Relaxed structures from a DFT study of vanadium (V, which isn't a vacancy) on Si's site in SiC (F-43m)

They can include metastable forms and reference structures, such as a clean host or a free molecule. Learned potentials proposed many of the starting structures, and made any amorphous part.

A periodic cell (C108Si107V, charge -1, net moment 2 μB), relaxed in HSE06:
216
Lattice="0 13.0701 0 -13.0701 0 0 0 0 13.0701" pbc="T T T"
Si -8.719 0 0
Si -4.352 0 0
V 0 0 0
Si -10.884 2.186 0.015
Si -6.535 2.178 0
Si -8.707 4.363 0.001
Si 0 4.351 0
Si -10.892 6.535 0
Si -6.535 6.535 0
Si -2.179 6.535 0
Si -4.364 8.707 0.001
Si 0 8.719 0
Si -6.535 10.892 0
Si -2.186 10.884 0.015
C -7.624 1.09 1.09
C -3.269 1.09 1.09
C -9.784 3.286 1.09
C -5.448 3.27 1.09
C -1.091 3.269 1.09
C -11.981 5.446 1.09
C -3.27 5.448 1.09
C -7.62 5.45 1.09
C -9.801 7.622 1.09
C -5.451 7.619 1.09
C -1.09 7.624 1.09
C -11.98 9.801 1.09
C -7.623 9.8 1.09
C -3.287 9.783 1.09
C -9.801 11.979 1.09
C -5.446 11.98 1.09
C -11.904 1.166 1.166
C -1.166 11.904 1.166
Si -10.884 0.014 2.186
Si -6.535 0 2.178
Si -13.056 2.186 2.186
Si -8.712 2.181 2.181
Si -4.355 2.176 2.177
Si -10.889 4.358 2.181
Si -6.535 4.357 2.179
Si -2.177 4.355 2.177
Si -8.713 6.535 2.179
Si -4.358 6.535 2.179
Si 0 6.535 2.178
Si -10.894 8.715 2.177
Si -6.535 8.712 2.179
Si -2.181 8.712 2.181
Si -8.715 10.893 2.177
Si -4.358 10.889 2.181
Si -0.015 10.884 2.186
Si -2.186 13.055 2.186
C -9.784 1.09 3.286
C -5.448 1.09 3.27
C -1.091 1.09 3.269
C -11.98 3.286 3.286
C -7.622 3.27 3.27
C -3.268 3.268 3.268
C -9.8 5.448 3.27
C -5.446 5.446 3.269
C -1.091 5.448 3.27
C -11.98 7.622 3.27
C -7.624 7.624 3.269
C -3.271 7.621 3.27
C -9.802 9.802 3.268
C -5.449 9.8 3.27
C -1.09 9.783 3.286
C -11.98 11.979 3.269
C -7.623 11.979 3.27
C -3.287 11.98 3.286
Si -8.707 0.001 4.363
Si 0 0 4.351
Si -10.889 2.181 4.358
Si -6.535 2.179 4.358
Si -2.177 2.176 4.355
Si -8.713 4.357 4.357
Si -4.356 4.356 4.356
Si 0.001 4.363 4.363
Si -10.891 6.535 4.358
Si -6.535 6.535 4.357
Si -2.179 6.535 4.358
Si -8.714 8.714 4.356
Si -4.358 8.712 4.357
Si -0.001 8.707 4.363
Si -10.894 10.893 4.355
Si -6.535 10.891 4.358
Si -2.181 10.889 4.358
Si -4.364 13.069 4.363
C -11.981 1.09 5.446
C -3.27 1.09 5.448
C -9.8 3.27 5.448
C -5.446 3.269 5.446
C -1.091 3.27 5.448
C -7.624 5.446 5.447
C -3.269 5.446 5.446
C -9.801 7.624 5.446
C -5.447 7.623 5.447
C -11.98 9.8 5.448
C -7.624 9.801 5.446
C -3.271 9.8 5.448
C -9.801 11.979 5.448
C -1.09 11.98 5.446
C -7.62 1.09 5.451
C -11.98 5.45 5.451
C -1.09 7.619 5.451
C -5.451 11.98 5.451
Si -10.892 0 6.535
Si -6.535 0 6.535
Si -2.179 0 6.535
Si -8.713 2.179 6.535
Si -4.358 2.179 6.535
Si 0 2.178 6.535
Si -10.891 4.357 6.535
Si -6.535 4.357 6.535
Si -2.179 4.357 6.535
Si -8.713 6.535 6.535
Si -4.357 6.535 6.535
Si 0 6.535 6.535
Si -10.891 8.712 6.535
Si -6.535 8.713 6.535
Si -2.179 8.712 6.535
Si -8.713 10.891 6.535
Si -4.358 10.891 6.535
Si 0 10.892 6.535
C -9.801 1.09 7.622
C -5.451 1.09 7.619
C -1.09 1.09 7.624
C -11.98 3.27 7.622
C -7.624 3.269 7.624
C -3.271 3.27 7.621
C -9.801 5.446 7.624
C -5.447 5.446 7.623
C -1.09 5.45 7.619
C -11.98 7.619 7.619
C -7.624 7.623 7.623
C -3.269 7.624 7.624
C -9.8 9.8 7.621
C -5.446 9.801 7.624
C -1.091 9.8 7.622
C -11.981 11.98 7.624
C -7.62 11.98 7.619
C -3.27 11.979 7.622
Si -4.364 0.001 8.707
Si 0 0 8.719
Si -10.894 2.176 8.715
Si -6.535 2.179 8.712
Si -2.181 2.181 8.712
Si -8.714 4.356 8.714
Si -4.358 4.357 8.713
Si -0.001 4.363 8.707
Si -10.891 6.535 8.712
Si -6.535 6.535 8.713
Si -2.179 6.535 8.712
Si -8.713 8.713 8.713
Si -4.356 8.714 8.714
Si 0.001 8.707 8.707
Si -10.889 10.889 8.712
Si -6.535 10.891 8.712
Si -2.177 10.893 8.715
Si -8.707 13.069 8.707
C -11.98 1.09 9.801
C -7.623 1.09 9.8
C -3.287 1.09 9.784
C -9.802 3.268 9.802
C -5.449 3.27 9.8
C -1.09 3.286 9.784
C -11.98 5.448 9.8
C -7.624 5.446 9.801
C -3.271 5.448 9.8
C -9.8 7.621 9.8
C -5.446 7.624 9.801
C -1.091 7.622 9.8
C -11.98 9.783 9.784
C -7.622 9.8 9.8
C -3.268 9.802 9.802
C -9.784 11.98 9.784
C -5.448 11.979 9.8
C -1.091 11.979 9.801
Si -6.535 0 10.892
Si -2.186 0.014 10.884
Si -8.715 2.176 10.893
Si -4.358 2.181 10.889
Si -0.015 2.186 10.884
Si -10.894 4.355 10.893
Si -6.535 4.357 10.891
Si -2.181 4.358 10.889
Si -8.713 6.535 10.891
Si -4.358 6.535 10.891
Si 0 6.535 10.892
Si -10.889 8.712 10.889
Si -6.535 8.712 10.891
Si -2.177 8.715 10.893
Si -13.056 10.884 10.884
Si -8.712 10.889 10.889
Si -4.355 10.893 10.893
Si -10.884 13.055 10.884
C -1.166 1.166 11.904
C -11.904 11.904 11.904
C -9.801 1.09 11.979
C -5.446 1.09 11.98
C -11.98 3.269 11.979
C -7.623 3.27 11.98
C -3.287 3.286 11.98
C -9.801 5.448 11.98
C -1.09 5.446 11.98
C -5.451 5.45 11.98
C -11.981 7.624 11.98
C -7.62 7.619 11.98
C -3.27 7.622 11.98
C -9.784 9.783 11.98
C -5.448 9.8 11.98
C -1.091 9.801 11.979
C -7.624 11.98 11.98
C -3.269 11.979 11.979
Si -2.186 2.186 13.055
Si -4.364 4.363 13.069
Si -8.707 8.707 13.069
Si -10.884 10.884 13.055

A periodic cell (C108Si107V, charge +1), relaxed in HSE06:
216
Lattice="0 13.0701 0 -13.0701 0 0 0 0 13.0701" pbc="T T T"
Si -8.717 0.003 0.003
Si -4.357 0 0.006
Si -10.893 2.18 0.001
Si -6.54 2.184 0.008
Si -2.178 2.178 0.003
Si -8.715 4.359 0.002
Si -4.359 4.36 0.003
Si 0.001 4.357 0
Si -10.892 6.535 0.001
Si -6.536 6.536 0.001
Si -2.177 6.534 0.001
Si -13.068 8.711 0.002
Si -8.714 8.713 0
Si -4.354 8.71 0.003
Si -10.891 10.89 0.001
Si -6.535 10.891 0.003
Si -2.173 10.886 0.008
Si -13.066 13.067 0.003
C -11.981 1.089 1.089
C -7.625 1.089 1.09
C -3.267 1.089 1.089
C -9.803 3.268 1.089
C -5.446 3.269 1.09
C -1.089 3.267 1.088
C -11.981 5.446 1.089
C -7.624 5.446 1.089
C -3.267 5.446 1.089
C -9.802 7.624 1.089
C -5.446 7.624 1.089
C -1.089 7.624 1.089
C -11.98 9.802 1.089
C -7.624 9.803 1.088
C -3.267 9.801 1.09
C -9.803 11.981 1.089
C -5.446 11.981 1.089
C -1.088 11.981 1.09
Si -10.892 0 2.178
Si -6.536 0 2.178
Si -2.177 0 2.178
Si -13.068 2.18 2.177
Si -8.715 2.18 2.179
Si -4.357 2.18 2.178
Si -10.892 4.358 2.178
Si -6.536 4.358 2.179
Si -2.177 4.358 2.177
Si -8.714 6.535 2.178
Si -4.357 6.535 2.178
Si 0.001 6.535 2.178
Si -10.892 8.712 2.178
Si -6.536 8.712 2.177
Si -2.177 8.712 2.179
Si -13.069 10.89 2.179
Si -8.715 10.89 2.177
Si -4.357 10.89 2.178
C -9.803 1.089 3.267
C -5.446 1.089 3.267
C -1.088 1.089 3.266
C -11.98 3.268 3.267
C -7.624 3.267 3.268
C -3.267 3.269 3.266
C -9.802 5.446 3.267
C -5.446 5.446 3.267
C -1.089 5.446 3.267
C -11.981 7.624 3.267
C -7.624 7.624 3.267
C -3.267 7.624 3.267
C -9.803 9.802 3.267
C -5.446 9.801 3.266
C -1.089 9.803 3.268
C -11.981 11.981 3.267
C -7.625 11.981 3.266
C -3.267 11.981 3.267
Si -4.357 0 4.35
Si -2.173 2.184 4.349
Si -6.54 10.886 4.349
Si -13.066 0.003 4.353
Si -10.891 2.18 4.355
Si -6.535 2.178 4.354
Si -13.068 4.359 4.354
Si -8.714 4.357 4.356
Si -4.354 4.36 4.353
Si -10.892 6.535 4.356
Si -6.536 6.534 4.355
Si -2.177 6.536 4.355
Si -8.715 8.711 4.354
Si -4.359 8.71 4.353
Si 0.001 8.713 4.356
Si -10.893 10.89 4.355
Si -2.178 10.891 4.354
Si -8.717 13.067 4.353
C -11.979 1.089 5.445
C -7.625 1.089 5.445
C -3.265 1.091 5.441
C -9.801 3.267 5.446
C -5.446 3.268 5.445
C -1.088 3.268 5.445
C -11.98 5.446 5.445
C -7.624 5.445 5.446
C -3.267 5.447 5.445
C -9.803 7.624 5.445
C -5.446 7.623 5.445
C -1.089 7.625 5.446
C -11.982 9.803 5.446
C -7.625 9.801 5.445
C -3.268 9.802 5.445
C -9.804 11.981 5.445
C -5.448 11.979 5.441
C -1.089 11.981 5.445
Si -10.892 0 6.533
Si -2.162 0.02 6.518
Si -13.062 2.184 6.529
Si -8.716 2.178 6.535
Si -4.337 2.195 6.518
Si -10.891 4.358 6.534
Si -6.535 4.36 6.535
Si -2.173 4.364 6.529
Si -13.068 6.536 6.534
Si -8.715 6.534 6.534
Si -4.357 6.535 6.533
Si -10.893 8.712 6.534
Si -6.54 8.706 6.529
Si -2.178 8.71 6.535
Si -13.067 10.891 6.535
Si -8.721 10.886 6.529
Si -4.376 10.875 6.518
Si -6.552 13.05 6.518
C -9.803 1.089 7.624
C -5.46 1.103 7.61
C -1.084 1.091 7.622
C -11.979 3.269 7.624
C -7.625 3.268 7.624
C -3.265 3.273 7.622
C -9.803 5.446 7.624
C -5.446 5.446 7.624
C -1.088 5.447 7.624
C -11.981 7.624 7.624
C -7.625 7.623 7.624
C -3.267 7.624 7.624
C -9.804 9.801 7.624
C -5.448 9.797 7.622
C -1.089 9.802 7.624
C -11.981 11.981 7.624
C -7.629 11.979 7.622
C -3.254 11.967 7.61
Si -13.063 0 8.713
Si -8.72 0 8.713
V -4.357 0 8.713
Si -10.892 2.18 8.713
Si -6.552 2.195 8.733
Si -2.162 2.195 8.694
Si -13.066 4.36 8.711
Si -8.717 4.36 8.716
Si -4.357 4.363 8.713
Si -10.892 6.535 8.713
Si -6.536 6.535 8.713
Si -2.177 6.535 8.713
Si -13.066 8.71 8.716
Si -8.717 8.71 8.711
Si -4.357 8.707 8.713
Si -10.892 10.89 8.713
Si -6.552 10.875 8.694
Si -2.162 10.875 8.733
C -11.981 1.089 9.802
C -7.629 1.091 9.804
C -3.254 1.103 9.816
C -9.804 3.269 9.803
C -5.448 3.273 9.804
C -1.089 3.268 9.802
C -11.981 5.446 9.803
C -7.625 5.447 9.803
C -3.267 5.446 9.802
C -9.803 7.624 9.803
C -5.446 7.624 9.802
C -1.088 7.623 9.803
C -11.979 9.801 9.803
C -7.625 9.802 9.802
C -3.265 9.797 9.804
C -9.803 11.981 9.802
C -5.459 11.967 9.816
C -1.084 11.979 9.804
Si -10.892 0 10.893
Si -6.552 0.02 10.908
Si -13.067 2.178 10.892
Si -8.721 2.184 10.897
Si -4.376 2.195 10.908
Si -10.893 4.358 10.893
Si -6.54 4.364 10.897
Si -2.178 4.36 10.892
Si -13.068 6.534 10.893
Si -8.715 6.536 10.893
Si -4.357 6.535 10.893
Si -10.891 8.712 10.893
Si -6.535 8.71 10.892
Si -2.173 8.706 10.897
Si -13.062 10.886 10.897
Si -8.716 10.891 10.892
Si -4.337 10.875 10.908
Si -2.162 13.05 10.908
C -9.804 1.089 11.982
C -5.448 1.091 11.986
C -1.089 1.089 11.981
C -11.982 3.267 11.98
C -7.625 3.268 11.982
C -3.268 3.268 11.981
C -9.803 5.446 11.981
C -5.446 5.447 11.982
C -1.089 5.445 11.98
C -11.98 7.624 11.981
C -7.624 7.625 11.98
C -3.267 7.623 11.982
C -9.801 9.803 11.98
C -5.446 9.802 11.981
C -1.088 9.801 11.982
C -11.979 11.981 11.982
C -7.625 11.981 11.981
C -3.265 11.979 11.986

A periodic cell (C108Si107V, charge +1), relaxed in HSE06:
216
Lattice="0 13.0701 0 -13.0701 0 0 0 0 13.0701" pbc="T T T"
Si -8.707 0 -0.001
Si -4.363 0 -0.001
V 0 0 -0.001
Si -6.535 2.18 -0.001
Si -2.195 2.195 0.019
Si -4.36 4.36 0.002
Si 0 4.363 -0.001
Si -10.89 6.535 -0.001
Si -6.535 6.535 -0.001
Si -2.18 6.535 -0.001
Si -8.71 8.71 0.002
Si 0 8.707 -0.001
Si -10.875 10.875 0.019
Si -6.535 10.89 -0.001
C -11.967 1.103 1.102
C -7.624 1.089 1.089
C -3.273 1.091 1.091
C -9.802 3.268 1.088
C -5.447 3.268 1.089
C -1.091 3.272 1.091
C -11.981 5.446 1.088
C -7.624 5.446 1.089
C -3.269 5.447 1.089
C -9.802 7.623 1.089
C -5.446 7.624 1.089
C -1.089 7.624 1.089
C -11.979 9.797 1.091
C -7.623 9.801 1.089
C -3.268 9.802 1.088
C -9.798 11.979 1.091
C -5.446 11.981 1.089
C -1.103 11.967 1.102
Si -6.535 0 2.179
Si -2.195 0.019 2.194
Si -8.711 2.178 2.178
Si -4.365 2.184 2.183
Si -0.02 2.195 2.194
Si -10.892 4.359 2.178
Si -6.536 4.358 2.179
Si -2.184 4.364 2.183
Si -8.712 6.534 2.179
Si -4.358 6.536 2.179
Si 0 6.535 2.179
Si -10.886 8.705 2.183
Si -6.534 8.712 2.179
Si -2.179 8.71 2.178
Si -13.051 10.875 2.194
Si -8.706 10.886 2.183
Si -4.36 10.891 2.178
Si -10.875 13.05 2.194
C -9.802 1.089 3.267
C -5.447 1.089 3.268
C -1.091 1.091 3.272
C -11.981 3.268 3.267
C -7.625 3.267 3.267
C -3.269 3.268 3.268
C -9.803 5.445 3.267
C -5.446 5.446 3.267
C -1.09 5.447 3.268
C -11.981 7.623 3.268
C -7.624 7.624 3.267
C -3.267 7.625 3.267
C -9.802 9.801 3.268
C -5.445 9.803 3.267
C -1.089 9.802 3.267
C -11.979 11.979 3.272
C -7.623 11.98 3.268
C -3.268 11.981 3.267
Si -4.36 0.002 4.36
Si 0 0 4.363
Si -10.892 2.178 4.359
Si -6.536 2.18 4.358
Si -2.184 2.184 4.364
Si -8.713 4.357 4.357
Si -4.359 4.359 4.358
Si -0.003 4.36 4.36
Si -10.89 6.534 4.358
Si -6.535 6.535 4.357
Si -2.18 6.536 4.358
Si -13.068 8.71 4.36
Si -8.711 8.711 4.358
Si -4.357 8.713 4.357
Si -10.886 10.886 4.364
Si -6.534 10.89 4.358
Si -2.179 10.891 4.359
Si -8.71 13.067 4.36
C -11.981 1.089 5.445
C -7.624 1.089 5.445
C -3.269 1.089 5.447
C -9.803 3.267 5.444
C -5.446 3.268 5.446
C -1.09 3.268 5.447
C -11.981 5.446 5.445
C -7.624 5.446 5.445
C -3.268 5.446 5.446
C -9.802 7.624 5.446
C -5.446 7.624 5.445
C -1.09 7.624 5.445
C -11.981 9.801 5.447
C -7.624 9.802 5.446
C -3.267 9.803 5.444
C -9.802 11.98 5.447
C -5.446 11.98 5.445
C -1.089 11.981 5.445
Si -10.89 0 6.534
Si -6.535 0 6.534
Si -2.18 0 6.534
Si -8.712 2.18 6.533
Si -4.358 2.18 6.535
Si 0 2.18 6.534
Si -10.89 4.358 6.533
Si -6.535 4.358 6.534
Si -2.18 4.358 6.535
Si -8.712 6.535 6.534
Si -4.358 6.535 6.534
Si 0 6.535 6.534
Si -10.89 8.712 6.535
Si -6.535 8.712 6.534
Si -2.18 8.712 6.533
Si -8.712 10.89 6.535
Si -4.358 10.89 6.533
Si 0 10.89 6.534
C -9.802 1.089 7.622
C -5.446 1.089 7.623
C -1.089 1.089 7.623
C -11.981 3.268 7.622
C -7.624 3.268 7.623
C -3.267 3.267 7.625
C -9.802 5.446 7.623
C -5.446 5.446 7.624
C -1.09 5.446 7.623
C -11.981 7.624 7.623
C -7.624 7.624 7.624
C -3.268 7.624 7.623
C -9.803 9.803 7.625
C -5.446 9.802 7.623
C -1.09 9.801 7.622
C -11.981 11.981 7.623
C -7.624 11.98 7.623
C -3.269 11.98 7.622
Si -8.71 0.002 8.709
Si 0 0 8.706
Si -10.887 2.184 8.705
Si -6.534 2.18 8.711
Si -2.179 2.178 8.71
Si -13.068 4.36 8.709
Si -8.711 4.359 8.711
Si -4.357 4.357 8.712
Si -10.89 6.536 8.711
Si -6.535 6.535 8.712
Si -2.18 6.534 8.711
Si -8.713 8.713 8.712
Si -4.359 8.711 8.711
Si -0.003 8.71 8.709
Si -10.892 10.891 8.71
Si -6.536 10.89 8.711
Si -2.184 10.886 8.705
Si -4.36 13.067 8.709
C -11.979 1.091 9.797
C -7.623 1.089 9.801
C -3.268 1.089 9.801
C -9.802 3.268 9.801
C -5.445 3.267 9.802
C -1.089 3.268 9.801
C -11.981 5.447 9.801
C -7.624 5.446 9.802
C -3.267 5.445 9.802
C -9.803 7.625 9.802
C -5.446 7.624 9.802
C -1.09 7.623 9.801
C -11.981 9.802 9.801
C -7.625 9.803 9.802
C -3.269 9.801 9.801
C -9.802 11.981 9.801
C -5.447 11.98 9.801
C -1.091 11.979 9.797
Si -10.875 0.019 10.874
Si -6.535 0 10.89
Si -13.051 2.195 10.874
Si -8.706 2.184 10.886
Si -4.36 2.178 10.891
Si -10.886 4.364 10.886
Si -6.534 4.358 10.89
Si -2.179 4.359 10.891
Si -8.712 6.536 10.89
Si -4.358 6.534 10.89
Si 0 6.535 10.89
Si -10.892 8.71 10.891
Si -6.536 8.712 10.89
Si -2.184 8.705 10.886
Si -8.711 10.891 10.891
Si -4.365 10.886 10.886
Si -0.02 10.875 10.874
Si -2.195 13.05 10.874
C -9.798 1.091 11.978
C -5.446 1.089 11.98
C -1.103 1.103 11.967
C -11.979 3.272 11.978
C -7.623 3.268 11.98
C -3.268 3.268 11.98
C -9.802 5.447 11.98
C -5.446 5.446 11.98
C -1.089 5.446 11.98
C -11.981 7.624 11.98
C -7.624 7.624 11.98
C -3.269 7.623 11.98
C -9.802 9.802 11.98
C -5.447 9.801 11.98
C -1.091 9.797 11.978
C -11.967 11.967 11.967
C -7.624 11.981 11.98
C -3.273 11.979 11.978
Si -10.875 2.195 13.05
Si -2.195 10.875 13.05
Si -8.71 4.36 13.067
Si -4.36 8.71 13.067

A periodic cell (C108Si107V, net moment 1 μB), relaxed in HSE06:
216
Lattice="0 13.0701 0 -13.0701 0 0 0 0 13.0701" pbc="T T T"
Si -8.714 0 -0.001
Si -4.356 0 -0.001
V 0 0 -0.001
Si -6.535 2.179 -0.001
Si -2.192 2.195 0.003
Si -4.362 4.363 0
Si 0 4.359 -0.001
Si -10.89 6.535 -0.001
Si -6.535 6.535 -0.001
Si -2.18 6.535 -0.001
Si -8.708 8.707 0
Si 0 8.711 -0.001
Si -10.879 10.875 0.003
Si -6.535 10.891 -0.001
C -11.945 1.147 1.125
C -7.625 1.089 1.088
C -3.269 1.09 1.09
C -9.792 3.28 1.088
C -5.447 3.268 1.089
C -1.093 3.276 1.092
C -11.98 5.447 1.089
C -7.621 5.448 1.089
C -3.271 5.449 1.09
C -9.8 7.621 1.09
C -5.449 7.622 1.089
C -1.09 7.623 1.089
C -11.977 9.794 1.092
C -7.623 9.801 1.089
C -3.278 9.79 1.088
C -1.125 11.922 1.125
C -9.802 11.98 1.09
C -5.446 11.98 1.088
Si -10.888 0 2.182
Si -6.535 0 2.178
Si -2.183 0 2.182
Si -8.712 2.181 2.178
Si -4.359 2.179 2.179
Si -0.004 2.195 2.191
Si -10.89 4.36 2.179
Si -6.535 4.357 2.179
Si -2.181 4.362 2.18
Si -8.711 6.534 2.179
Si -4.359 6.536 2.179
Si 0 6.535 2.179
Si -10.889 8.708 2.18
Si -6.535 8.713 2.179
Si -2.18 8.71 2.179
Si -13.067 10.875 2.191
Si -8.712 10.891 2.179
Si -4.358 10.889 2.178
C -9.799 1.09 3.271
C -5.447 1.089 3.268
C -1.09 1.09 3.268
C -11.981 3.28 3.277
C -7.624 3.268 3.268
C -3.268 3.268 3.268
C -9.801 5.447 3.269
C -5.447 5.446 3.268
C -1.091 5.449 3.27
C -11.98 7.621 3.27
C -7.624 7.624 3.268
C -3.27 7.623 3.269
C -9.802 9.802 3.268
C -5.447 9.802 3.268
C -1.089 9.79 3.277
C -11.98 11.98 3.268
C -7.624 11.981 3.268
C -3.272 11.979 3.271
Si -8.711 0 4.358
Si -4.359 0 4.358
Si 0 0 4.356
Si -10.892 2.181 4.357
Si -6.535 2.178 4.357
Si -2.18 2.179 4.358
Si -8.713 4.357 4.357
Si -4.358 4.357 4.357
Si -0.001 4.363 4.362
Si -10.89 6.534 4.358
Si -6.535 6.535 4.357
Si -2.18 6.536 4.358
Si -8.713 8.713 4.357
Si -4.358 8.713 4.357
Si 0.001 8.707 4.362
Si -10.89 10.891 4.358
Si -6.535 10.891 4.357
Si -2.178 10.889 4.357
C -11.981 1.089 5.445
C -7.623 1.089 5.446
C -3.269 1.089 5.446
C -9.801 3.268 5.446
C -5.446 3.267 5.446
C -1.09 3.268 5.446
C -11.98 5.448 5.449
C -7.624 5.446 5.446
C -3.269 5.446 5.446
C -9.801 7.624 5.446
C -5.446 7.624 5.446
C -1.09 7.622 5.449
C -11.98 9.801 5.446
C -7.624 9.802 5.445
C -3.269 9.802 5.446
C -9.802 11.981 5.446
C -5.447 11.98 5.446
C -1.089 11.98 5.445
Si -10.892 0 6.534
Si -6.535 0 6.534
Si -2.179 0 6.534
Si -8.713 2.178 6.534
Si -4.358 2.178 6.535
Si 0 2.179 6.534
Si -10.891 4.357 6.534
Si -6.535 4.357 6.534
Si -2.18 4.357 6.534
Si -8.713 6.535 6.534
Si -4.358 6.535 6.534
Si 0 6.535 6.534
Si -10.891 8.713 6.534
Si -6.535 8.713 6.534
Si -2.18 8.713 6.534
Si -8.713 10.891 6.535
Si -4.358 10.891 6.534
Si 0 10.891 6.534
C -9.802 1.089 7.623
C -5.447 1.089 7.622
C -1.089 1.089 7.624
C -11.98 3.268 7.623
C -7.624 3.267 7.623
C -3.269 3.268 7.623
C -9.801 5.446 7.623
C -5.446 5.446 7.623
C -1.09 5.448 7.62
C -11.98 7.622 7.62
C -7.624 7.624 7.623
C -3.269 7.624 7.623
C -9.801 9.802 7.623
C -5.446 9.802 7.623
C -1.09 9.801 7.623
C -11.981 11.98 7.624
C -7.623 11.98 7.622
C -3.269 11.981 7.623
Si -8.711 0 8.71
Si -4.359 0 8.71
Si 0 0 8.713
Si -10.89 2.179 8.711
Si -6.535 2.178 8.712
Si -2.178 2.181 8.711
Si -8.713 4.357 8.712
Si -4.358 4.357 8.712
Si 0.001 4.363 8.707
Si -10.89 6.536 8.711
Si -6.535 6.535 8.712
Si -2.18 6.534 8.711
Si -8.713 8.713 8.712
Si -4.358 8.713 8.712
Si -0.001 8.707 8.707
Si -10.892 10.889 8.711
Si -6.535 10.891 8.712
Si -2.18 10.891 8.711
C -11.98 1.09 9.801
C -7.624 1.089 9.801
C -3.272 1.09 9.798
C -9.802 3.268 9.801
C -5.447 3.268 9.801
C -1.089 3.28 9.791
C -11.98 5.449 9.799
C -7.624 5.446 9.801
C -3.27 5.447 9.8
C -9.801 7.623 9.8
C -5.447 7.624 9.801
C -1.091 7.621 9.799
C -11.981 9.79 9.791
C -7.624 9.802 9.801
C -3.268 9.802 9.801
C -9.798 11.979 9.798
C -5.447 11.981 9.801
C -1.09 11.98 9.801
Si -10.888 0 10.887
Si -6.535 0 10.891
Si -2.183 0 10.887
Si -13.067 2.195 10.878
Si -8.712 2.179 10.889
Si -4.358 2.181 10.891
Si -10.889 4.362 10.888
Si -6.535 4.357 10.89
Si -2.18 4.36 10.889
Si -8.711 6.536 10.89
Si -4.359 6.534 10.89
Si 0 6.535 10.89
Si -10.89 8.71 10.889
Si -6.535 8.713 10.89
Si -2.181 8.708 10.888
Si -8.712 10.889 10.891
Si -4.359 10.891 10.889
Si -0.004 10.875 10.878
C -1.125 1.147 11.944
C -11.945 11.922 11.944
C -9.802 1.09 11.979
C -5.446 1.089 11.98
C -11.977 3.276 11.977
C -7.623 3.268 11.979
C -3.278 3.28 11.98
C -9.8 5.449 11.979
C -5.449 5.448 11.979
C -1.09 5.447 11.98
C -11.98 7.623 11.98
C -7.621 7.622 11.979
C -3.271 7.621 11.979
C -9.792 9.79 11.98
C -5.447 9.802 11.979
C -1.093 9.794 11.977
C -7.625 11.98 11.98
C -3.269 11.98 11.979
Si -10.879 2.195 13.066
Si -8.708 4.363 13.069
Si -4.363 8.707 13.069
Si -2.192 10.875 13.066
